First-principles data

formula  symmetry  system  theory  theoretical electronic band gap [eV]
RbKNaSb  P63mc  -  LC-ωPBE  4.79
Pb<sub>2</sub>Au<sub>2</sub>LaCa  #164  -  vdW-DF3-opt1  0.00
BiN<sub>2</sub>F<sub>5</sub>  #71  under biaxial strain of -1.5% in the (100) plane  PBEsol0  5.13
Al<sub>3</sub>Pd<sub>2</sub>Hf<sub>3</sub>  #189  [1-100] axis strained uniaxially by -2%  HSE12s  0.00